Ir3Rh3Al8 (Pm, No. 6) was studied in r2SCAN, where its mean nearest-neighbour (NN) distance of iridium for a coordination number of 11 equals 2.686 Å and its mean nearest-neighbour (NN) distance of rhodium for a coordination number of 11 equals 2.660 Å.